With r²SCAN, we obtain for a Ga atom (neighbours O at 1.81, 1.86, 1.87 and 1.89 Å; nearest metal Ga at 2.89 Å; 4.01 Å from the defect) at an O vacancy (charge +1; the missing O was bonded to 3 Ga; nearest metals Ga at 1.2 Å, Ga at 1.8 Å, Ga at 3.3 Å, Ga at 3.6 Å and Ga at 3.6 Å) in a-In-Ga-O (cation ratio In:Ga = 1:5) (remark: a learned potential made the glass; this form is never the stable one in HSE06) a s-orbital spin population in the atom's PAW sphere of 0.021 electrons, a p-electron spin moment of the atom within its PAW sphere of 0.018 electrons and a d-orbital spin population in the atom's PAW sphere of 0.001 electrons.
With HSE06 on r2SCAN geometries, we obtain for an In atom (neighbours O at 2.04, 2.09, 2.13, 2.19 and 2.22 Å; nearest metal Ga at 2.95 Å; 4.76 Å from the defect) at an O vacancy (charge +1; the missing O was bonded to 3 In; nearest metals In at 2.2 Å, In at 2.3 Å, In at 3.0 Å, Zn at 3.2 Å and In at 3.7 Å) in reduced-density amorphous InGaZnO4 (ρ = 4.75 g cm⁻³) (remark: a learned potential made the glass; this form is never the stable one in HSE06) a s-orbital spin population in the atom's PAW sphere of 0.007 electrons, a p-electron spin moment of the atom within its PAW sphere of 0.002 electrons and a d-orbital spin population in the atom's PAW sphere of 0.000 electrons.